Simulation summary

hybrid DFT (HSE06) gives Pu2BrCl8 [P-1] a theoretical direct band gap of 1.64 eV.